Computed values

In experiments on bulk ZrSiO4 (body-centred tetragonal, I41/amd), the band gap is 6.5 eV (approximate experimental value).
Q: What does HSE06@PBE give for the (001) surface of reidite (ZrSiO4) (space group I41/a) (5.3 Å film)?
A: The calculated band gap is 6.17 eV.

Task: estimate the HSE06@PBE result for ordered Ba0.5Sr0.5ZrO3 (space group Cmmm, #65).
Answer: calculated band gap 5.00 eV

Task: estimate the r²SCAN+rVV10 result for a Sb-for-Te substitution in ordered SnSSe0.5Te0.5 (space group P3m1, #156) (biaxially strained by -0.75% in the ordered crystal's own (0001) plane, 1 out of 4) (remark: doubtful: it includes the strain energy of another functional's geometry).
Answer: substitution energy 0.26 eV

Task: estimate the PET-OMat-S (machine-learned potential) result for a neutral In-on-Sb antisite (site 1 of 6) in InGaAl4Sb6 (space group P3m1) (36-atom cell, from the pure elements).
Answer: formation energy 1.92 eV

Q: What does GGA-PBEsol give for a LiBC(11-20) slab (space group P63/mmc, #194) (film 4.1 angstroms in thickness)?
A: The calculated smallest direct gap is 0.486 eV.

Task: estimate the r²SCAN+SOC result for a neutral Rb vacancy in vacancy-ordered double perovskite Rb2WCl6 (space group Fm-3m) (36-atom cell, from the pure elements) (remark: doubtful: it includes the strain energy of another functional's geometry).
Answer: formation energy 3.19 eV

Task: estimate the LDA+SOC result for a sheet of MoReS4 (space group Pm, #6) (number of layers: 2).
Answer: work function 4.71 eV

Task: estimate the GGA-PBEsol result for a (100) film of NaZnSb (thickness ≈ 11 Å, K substituted for the outermost Na).
Answer: mean distance to the nearest neighbour 2.853 Å, height between the outermost atoms 9.727 Å and distance from a replaced site to the nearest atom of the rest of the film 3.493 Å

Task: estimate the r²SCAN result for a LaRu2P2(101) slab (space group I4/mmm, #139) (film 7.5 angstroms in thickness).
Answer: work function 4.69 eV

Q: What does LDA give for a sheet of CdH2O2 (space group P-3m1, #164) (number of layers: 4)?
A: The ionization potential is 4.41 eV.

In experiments on In2O3 (cubic, Ia-3), the band gap is 2.8 eV (direct).
Task: estimate the HSE06@PBE result for In2O3 (space group C2/c, #15).
Answer: calculated band gap 2.55 eV

Task: estimate the MACE-MPA-0 (machine-learned potential) result for ordered Sr0.5Ca0.5TiO3 (space group I-42m, #121) (remark: doubtful: the cell and its end members may not have kept one structure).
Answer: energy of mixing from CaTiO3 and SrTiO3 in the I4/mcm structure 5.660 meV/atom

Task: estimate the HSE06@PBE result for Mg4SSe3 (space group P-6m2).
Answer: calculated smallest direct gap 3.154 eV

Task: estimate the LDA result for a zinc-blende AlP(110) slab (space group F-43m, #216) (film 15.5 angstroms in thickness).
Answer: ionization potential 5.88 eV

Q: What does MACE-MPA-0+D3(BJ) (machine-learned potential) give for Al substituting for Ga (site 3 of 4) in Ga4PAs3 (space group P3m1) (1 in 16)?
A: The substitution energy is -0.24 eV.

Task: estimate the r²SCAN result for a sheet of MgSn4GeO6 (remark: doubtful).
Answer: electron affinity 2.74 eV

Q: What does r²SCAN+rVV10 give for a sheet of ordered Mg0.5Cd0.5Cl2 (space group C2/m, #12) (1 layer thick)?
A: The electron affinity is 3.40 eV.

Task: estimate the PET-OMAD-S (machine-learned potential) result for In4GaAlAs5P (space group Cm).
Answer: formation energy -0.24 eV per atom

Task: estimate the GGA-PBEsol result for a neutral Co-on-Ag antisite defect in AgCoO2 (space group R-3m, #166) (28-atom simulation cell) (remark: doubtful).
Answer: calculated gap between filled and empty levels 0.129 eV

Q: What does rev-vdW-DF2 give for MoSTe (space group P3m1, #156)?
A: The lattice constant a is 3.349 Å and the lattice constant c is 26.41 Å.

Task: estimate the LDA result for a sheet of ordered GaSe0.5S0.5 (space group R3m, #160) (number of layers: 2) (remark: doubtful).
Answer: ionization potential 5.67 eV

Q: What does GGA-PBEsol give for Sr2HfRuO6 (space group I4/m)?
A: The volume is 12.7 Å³ per atom.

Q: What does GGA-PBEsol give for Sn5SiC6 (space group P31m, #157)?
A: The hole mass (harmonic mean over directions) is 0.351 m_e, the shear modulus (Hill average) is 99.91 GPa, the Young's modulus (Hill average) is 244.7 GPa, the highest zone-centre vibration of the computed cell is 737.7 cm⁻¹ and the energy of mixing from SiC and SnC in the P63mc structure is 23.78 meV/atom.

Task: estimate the PET-OMat-S (machine-learned potential) result for Fe2Ni2AuCu (space group Pm).
Answer: shear modulus (Hill average) 50.57 GPa, Young's modulus (Hill average) 136.8 GPa and Poisson's ratio (Hill average) 0.352